First-principles data

At the SevenNet-0 (machine-learned potential) level, a neutral Y vacancy in InSc2YN4 in P2/m (32-atom supercell, elemental reference states) shows an E_f of 6.48 eV.

At the MACE-MPA-0 (machine-learned potential) level, a neutral Ti vacancy (site 1 of 2) in TiZrN2 in C2/m (24-atom supercell, elemental reference states) shows an E_f of 2.54 eV.

At the DFT-r2SCAN level, a neutral Ta vacancy in VTa2C3 in I4/mmm (30-atom supercell, elemental reference states) shows an E_f of 4.52 eV.

According to PBE+D3(BJ), a neutral Mo vacancy (next to 6 S) in MoWS2Te2 in P3m1 (36-atom supercell, elemental reference states) has an E_f of 5.90 eV.

At the vdW-DF-cx level, neutral Ga on the Al site (site 1 of 2) in AlGaP2 in R3m (32-atom supercell under -2.4% (0001) biaxial strain ({111} of the parent cubic lattice), pure-element chemical potentials) (remark: doubtful: it includes the strain energy of another functional's geometry) shows an E_f of 0.45 eV.

According to MACE-MPA-0 (machine-learned potential), the neutral O interstitial in lithium borocarbide in P63/mmc (54-atom supercell, elemental reference states) has an E_f of -0.80 eV.

At the PET-OMAD-S (machine-learned potential) level, a neutral W vacancy in MoWTe4 in P21/m (24-atom supercell, elemental reference states) (remark: doubtful: it includes the strain energy of another functional's geometry) shows an E_f of 1.48 eV.

At the DFT-PBEsol level, a neutral Ni vacancy (site 3 of 4) in Ti3CoNi4Si4 in Pm (24-atom cell, from the pure elements) shows an E_f of 1.84 eV.